Computed values

r2SCAN on HSE06 geometries predicts that an interstitial hydrogen atom paired with a boron vacancy in h-BN in P6₃/mmc (at the measured lattice, charge -1, spin 1/2, about C2v symmetry, nucleus: B with 3 N at 1.44 to 1.45 Å, 3.78 Å from the atom with the most spin, mean of 2 alike) has a quadrupole coupling eQVzz/h of ¹¹B of 3.71 MHz and a net spin on the atom (in its Voronoi cell) of 0.004 electrons.